| Crystal | Symmetry | Method | Result |
|---|---|---|---|
| ZrSb | P213 | r2SCAN meta-GGA | mean atomic volume 22.8 Å^3/atom |
| Cu2Pd5Ti5 | C2/m | r2SCAN meta-GGA | ħω_p (intraband, unscreened) 2.68 eV; smallest eigenvalue of the unscreened plasma frequency tensor 1.54 eV; lowest volume plasmon energy Ep 11.70 eV; solar absorptivity of the opaque material 43 %; visible transmittance T_vis at a film thickness of 10 nm 22 %; spectral width of the indefinite-permittivity range 0.00 eV |